DFT results

- AgNOF6 [R3]: r2SCAN+D4 net magnetization 0.00 μB/atom
- Hf3TiO8 [I-42m]: DFT (r2SCAN) net magnetization 0.00 μB/atom
- SrCa2Pt intermetallic [Cmcm, #63]: DFT (r2SCAN) net magnetization 0.00 μB/atom
- Sr3PbO4 [R3m]: DFT (r2SCAN) net magnetization 0.00 μB/atom
- K2NaLuCl6 [Fm-3m]: r2SCAN+rVV10 net magnetization 0.00 μB/atom
- cubic SrZrO3 [Pm-3m, #221]: r2SCAN+rVV10 net magnetization 0.00 μB/atom
- NaCu2S2 (sodium copper sulfide) [P-3m1, #164]: r2SCAN+rVV10 net magnetization 0.00 μB/atom
- Pd2PtH2 (palladium platinum hydride) [I-4m2, #119]: DFT (PBEsol) net magnetization 0.00 μB/atom
- Tc4Ru intermetallic [P-3m1, #164]: r2SCAN+rVV10 net magnetization 0.00 μB/atom
- CrSeBr [P42/mmc]: r2SCAN+rVV10 net magnetization 0.00 μB/atom
- Na2Ca(O2)2 [C2/m, #12]: r2SCAN+rVV10 net magnetization 0.00 μB/atom
- Nb2PTe2 [P-3m1, #164]: r2SCAN+rVV10 net magnetization 0.00 μB/atom
- Ba3SiO [Pnma, #62]: hybrid DFT (HSE06) net magnetization 0.00 μB/atom
- LaAgCdAs2 (lanthanum silver cadmium arsenide) [P3m1, #156]: r2SCAN+rVV10 net magnetization 0.00 μB/atom
- La2WO6 (lanthanum tungsten oxide) [I-42m, #121]: DFT (r2SCAN) net magnetization 0.00 μB/atom
- Li5PSe4Cl2 [Amm2, #38]: DFT (r2SCAN) net magnetization 0.00 μB/atom
- GeSe2 [Pna2_1, #33]: r2SCAN+D4 net magnetization 0.00 μB/atom
- SrOsH8 [Ccce]: r2SCAN+rVV10 net magnetization 0.00 μB/atom
- PrScCl6 (praseodymium scandium chloride) [P-6, #174]: r2SCAN+rVV10 (remark: 4f moments left out) net magnetization 0.00 μB/atom
- K2NiTe (potassium nickel telluride) [Cmcm, #63]: r2SCAN+rVV10 net magnetization 0.00 μB/atom
- BaTc2As2 (barium technetium arsenide) [I4/mmm, #139]: DFT (r2SCAN) (remark: the magnetic order is undecided) net magnetization 0.34 μB/atom
- Po2TeO6 [P-3m1, #164]: DFT (r2SCAN) net magnetization 0.00 μB/atom
- Pd2AlI2 [R-3m]: rev-vdW-DF2 net magnetization 0.00 μB/atom
- LiAuZn intermetallic [P3m1, #156]: DFT (r2SCAN) net magnetization 0.00 μB/atom